When NaAl$_2$TaO$_6$ (R$\bar{3}$) is calculated with MACE-MPA-0 (machine-learned potential), the formation energy is -2.8 eV per atom. We ran PBEsol on BaAu$_3$Ni$_2$ (P6/mmm) and found that its formation energy is -0.3 eV per atom.